formula  case  functional  remark  result
a-SiO2 slab with 4.1 surface OH per nm²  WCl5 adsorbed on a full inhibitor layer of bis(dimethylamino)dimethylsilane (bound by SiMe2(NMe2)2 + H* → SiC4H12N* + C2H7N; 2.1 per nm²), 1.45 nm² supercell, gas pressure 10 Pa  transition-state theory on r2SCAN+rVV10  not checked against measurements; one patch of a glass that a learned potential made; the slab has a lower form; with estimated vibrations  log10 of the fractional coverage of physisorbed or chemisorbed intact molecules in equilibrium with the gas at 400 °C, not counting reactions -5.6
a-Ta2O5 slab with 4.7 surface OH per nm²  bis(acetylacetonato)dicarbonylruthenium adsorbed, 1.27 nm² supercell, gas pressure 10 Pa  transition-state theory on r2SCAN+rVV10  not checked against measurements; crowded by its periodic images; one patch of a glass that a learned potential made; the slab has a lower form  log10 of the fractional coverage of physisorbed or chemisorbed intact molecules in equilibrium with the gas at 250 °C, not counting reactions -1.4
a-HfO2 slab with 6.7 surface OH per nm²  tricarbonyl(2,3-dimethylbutadiene)ruthenium adsorbed, 1.19 nm² supercell, gas pressure 10 Pa  transition-state theory on optB88-vdW//r2SCAN+rVV10  not checked against measurements; one patch of a glass that a learned potential made  log10 of the fractional coverage of physisorbed or chemisorbed intact molecules in equilibrium with the gas at 250 °C, not counting reactions -3.8
a-Al2O3 slab with 7.2 surface OH per nm²  RuO4 adsorbed, 1.11 nm² supercell, gas pressure 10 Pa  transition-state theory on ωB97M-V//r2SCAN+rVV10  not checked against measurements; includes a surface proton's move; one patch of a glass that a learned potential made; the slab has a lower form  log10 of the fractional coverage of physisorbed or chemisorbed intact molecules in equilibrium with the gas at 250 °C, not counting reactions -4.8
Si(100)-(2×1):H with one H per dimer atom  MoO2Cl2 adsorbed on a full inhibitor layer of butylphosphonic acid (bound by BuPO3H2 + H* → PC4H10O3* + H2; 5.1 per nm²), less one molecule per cell,, 1.18 nm² supercell, gas pressure 10 Pa  transition-state theory on rev-vdW-DF2//r2SCAN+rVV10  not checked against measurements; with estimated vibrations  log10 of the fractional coverage of physisorbed or chemisorbed intact molecules in equilibrium with the gas at 400 °C, not counting reactions -8.8
clean platinum (111) surface  MoCl5 adsorbed on a full inhibitor layer of ethanol (bound by EtOH → C2H5O* + ½ H2; 4.2 per nm²), 1.67 nm² supercell, gas pressure 10 Pa  transition-state theory on optB88-vdW//r2SCAN+rVV10  not checked against measurements; the reference layer relaxed to a lower form; with estimated vibrations  log10 of the fractional coverage of physisorbed or chemisorbed intact molecules in equilibrium with the gas at 400 °C, not counting reactions -7.8
bare Mo(110)  Mo(CO)6 adsorbed on a full inhibitor layer of butanal (bound by butanal → C4H7O* + ½ H2; 5.9 per nm²), 1.54 nm² cell, gas at 10 Pa  transition-state theory on optB88-vdW//r2SCAN+rVV10  not checked against measurements; with estimated vibrations  log10 of the fractional coverage of physisorbed or chemisorbed intact molecules in equilibrium with the gas at 250 °C, not counting reactions -7.6
clean TiN(100)  MoOF4 adsorbed on a full inhibitor layer of bis(dimethylamino)dimethylsilane (bound by SiMe2(NMe2)2 → SiC4H12N* + C2H6N*; 1.1 per nm²), 1.78 nm² supercell, gas pressure 10 Pa  transition-state theory on rev-vdW-DF2//r2SCAN+rVV10  not checked against measurements; its electronic state is in doubt; with estimated vibrations  log10 of the fractional coverage of physisorbed or chemisorbed intact molecules in equilibrium with the gas at 400 °C, not counting reactions 0.0
clean ruthenium (0001) surface  isopropoxodimethylaluminium adsorbed on a full inhibitor layer of acetic acid (bound by AcOH → C2H3O2* + ½ H2; 7.6 per nm²), less one molecule per cell,, 1.57 nm² supercell, gas pressure 10 Pa  transition-state theory on r2SCAN+rVV10  not checked against measurements; the inhibitors move aside, over an unknown barrier; with estimated vibrations  log10 of the fractional coverage of physisorbed or chemisorbed intact molecules in equilibrium with the gas at 250 °C, not counting reactions -4.1
amorphous Si3N4 with surface densities of 4.3 NH2 and 4.3 NH per nm²  HfCl4 adsorbed on a full inhibitor layer of trichloro(propyl)silane (bound by Si(nPr)Cl3 + H* → SiC3H7Cl2* + HCl; 2.6 per nm²), 1.16 nm² supercell, gas pressure 10 Pa  transition-state theory on HSE06-D3(BJ)//r2SCAN+rVV10  not checked against measurements; one patch of a glass that a learned potential made; the slab has a lower form; with estimated vibrations  log10 of the fractional coverage of physisorbed or chemisorbed intact molecules in equilibrium with the gas at 250 °C, not counting reactions -7.3
clean tungsten (110) surface  HfCl4 adsorbed on a full inhibitor layer of 1,3-diisopropylimidazol-2-ylidene (bound by IiPr → C9H15N2* + ½ H2; 1.3 per nm²), less one molecule per cell,, 1.48 nm² supercell, gas pressure 10 Pa  transition-state theory on r2SCAN+rVV10  not checked against measurements; with estimated vibrations  log10 of the fractional coverage of physisorbed or chemisorbed intact molecules in equilibrium with the gas at 250 °C, not counting reactions 0.0
clean copper (111) surface  HfI4 adsorbed on a full inhibitor layer of acetic acid (bound by AcOH → C2H3O2* + ½ H2; 6.7 per nm²), less one molecule per cell,, 1.48 nm² supercell, gas pressure 10 Pa  transition-state theory on r2SCAN+rVV10  not checked against measurements; with estimated vibrations  log10 of the fractional coverage of physisorbed or chemisorbed intact molecules in equilibrium with the gas at 250 °C, not counting reactions -7.9
AlN(0001), with NH2 on three in four of the top Al atoms and NH3 on the rest  dichlorobis(cyclopentadienyl)hafnium adsorbed, 1.00 nm² cell, gas at 10 Pa  transition-state theory on rev-vdW-DF2//r2SCAN+rVV10  not checked against measurements; the polar slab has an unscreened field  log10 of the fractional coverage of physisorbed or chemisorbed intact molecules in equilibrium with the gas at 250 °C, not counting reactions -8.3
Cu2O(100) surface bearing 5.6 bridging OH groups per nm², representing the native oxide of copper  tricarbonyl(trimethylenemethane)ruthenium adsorbed on a full inhibitor layer of acetylacetone (enol) (bound by Hacac + OH* → C5H7O2* + H2O; 2.8 per nm²), 1.43 nm² supercell, gas pressure 10 Pa  transition-state theory on rev-vdW-DF2//r2SCAN+rVV10  not checked against measurements; with estimated vibrations  log10 of the fractional coverage of physisorbed or chemisorbed intact molecules in equilibrium with the gas at 250 °C, not counting reactions -11.1
a-TiO2 slab with 4.1 surface OH per nm²  tetrakis(dimethylamido)hafnium adsorbed on a full inhibitor layer of butylphosphonic acid (bound by BuPO3H2 + OH* → PC4H10O3* + H2O; 3.4 per nm²), 1.46 nm² supercell, gas pressure 10 Pa  transition-state theory on optB88-vdW//r2SCAN+rVV10  not checked against measurements; one patch of a glass that a learned potential made; with estimated vibrations  log10 of the fractional coverage of physisorbed or chemisorbed intact molecules in equilibrium with the gas at 250 °C, not counting reactions -3.3